| Formula | Space group | Case | Theory | Remark | Result |
|---|---|---|---|---|---|
| zinc-blende InP | F-43m | La on In's site | DD-RSH-CAM | this charge state isn't settled | nearest-neighbour distance d$_{NN}$ of La (neighbour: P), charge +1 2.77 Å; La displacement from the ideal lattice site, charge state +1 0.78 Å; nearest-neighbour distance d$_{NN}$ of La (neighbour: P), charge 0 2.75 Å; La displacement from the ideal lattice site, charge state 0 0.35 Å |
| GaP | - | La incorporated on the Ga sublattice | DD-RSH-CAM | this charge state isn't settled | nearest-neighbour distance d$_{NN}$ of La (neighbour: P), charge +2 2.75 Å; La displacement from the ideal lattice site, charge state +2 1.09 Å; nearest-neighbour distance d$_{NN}$ of La (neighbour: P), charge +1 2.71 Å; La displacement from the ideal lattice site, charge state +1 0.88 Å; nearest-neighbour distance d$_{NN}$ of La (neighbour: P), charge 0 2.66 Å; La displacement from the ideal lattice site, charge state 0 0.97 Å |